Calculated properties

- α-quartz SiO₂ (P3₂21, No. 154), H–F complex (Hᵢ–Fᵢ), charge -1, spin 1/2, about C1 symmetry, nucleus: F with 1 Si at 1.70 Å, part of the defect, 2.55 Å from the atom with the most spin: HSE (remark: this charge is never the stable one; in a test radical the isotropic part was over 25% off the all-electron value) Fermi contact hyperfine constant for ¹⁹F 10.2 MHz, axial component b of the fluorine-19 hyperfine interaction (A∥ = a_iso + 2b) 21.4 MHz